DFT results

| Compound | Symmetry | System | Method | Calculated electronic band gap [eV] | expt. |
|---|---|---|---|---|---|
| BaSrMn3As4 | Amm2 | - | hybrid DFT (HSE06) | 0.41 | - |
| Gd2CuSi | Fm-3m | - | DFT (PBE) | 0.00 | - |
| Cs2CaYBr6 | P-6m2 | - | r2SCAN+rVV10 | 0.33 | - |
| Li2ScCu2Al | Amm2 | no spin | DFT (PBE) | 0.00 | - |
| BaAgTeF | P4/nmm | - | hybrid DFT (HSE06) | 2.43 | - |
| CaFe2B6 | Immm | - | DFT (r2SCAN) | 0.00 | - |
| LiMg2Ga | Fm-3m | - | DFT (r2SCAN) | 0.00 | - |
| Lu2HfO5 | P-1 | - | DFT (r2SCAN) | 4.54 | - |
| magnesium aluminium hydride | P2 | - | DD-RSH-CAM | 5.38 | - |
| KCu3Te3 | C2/m | - | r2SCAN+rVV10 | 0.00 | - |
| copper monoxide | Cccm | - | DFT (r2SCAN) | 0.29 | - |
| Cs2SrSnI6 | P4/mmm | - | hybrid DFT (HSE06) | 2.03 | - |
| lithium zinc vanadate | I212121 | - | hybrid DFT (HSE06) | 4.78 | - |
| potassium auride oxide | Cmcm | - | hybrid DFT (HSE06) | 1.64 | - |
| VFeNiZn | F-43m | - | DFT (r2SCAN) | 0.00 | - |
| Bi2MoO6 | Pca21 | - | DFT (r2SCAN) | 2.39 | band gap = 2.7 eV (approximate value) |
| Na2Gd6C3F8 | P-3m1 | - | DFT (PBE) | 1.20 | - |
| NaCo3H6 | C2/m | - | DFT (r2SCAN) | 0.00 | - |
| AgAuF6 | R-3m | - | hybrid DFT (HSE06) | 2.54 | - |
| OsSi3P3H | Cmc21 | - | an optimally tuned hybrid with spin-orbit coupling | 1.95 | - |
| Fr4Sn2S5 | Cm | - | hybrid DFT (HSE06) | 2.92 | - |
| Ba2PbSbO6 | R-3 | - | DFT (r2SCAN) | 0.00 | - |
| Li5Cu3S4 | P3m1 | - | r2SCANh | 2.42 | - |
| VIr2 | Immm | - | DFT (PBE) | 0.00 | - |